According to r2SCAN, an O atom (bonded to 1 Ga and 2 Zn; 3.96 Å from the defect) at interstitial H (charge -1; as H on metal; nearest metals Ga at 1.5 Å, Ga at 2.4 Å, Ga at 2.6 Å, Ga at 3.0 Å and Ga at 3.1 Å) in amorphous ternary oxide containing gallium and zinc in a mole ratio of 5 to 1 (remark: such values missed their lab check; a learned potential made the glass; usually not the lowest form at this charge) has a quadrupole coupling C_Q of ¹⁷O of 4.78 MHz and a field-gradient asymmetry η of 0.59. According to r2SCAN, an O atom (bonded to 4 In; 3.48 Å from the defect) at interstitial H (charge +1; as a hydroxyl; nearest metals Ga at 2.2 Å, In at 2.6 Å, In at 3.0 Å, Ga at 3.1 Å and In at 3.2 Å) in amorphous In-Ga oxide (In:Ga = 3:1) (remark: such values missed their lab check; a learned potential made the glass) has a quadrupole coupling C_Q of ¹⁷O of -2.01 MHz and a field-gradient asymmetry η of 0.78.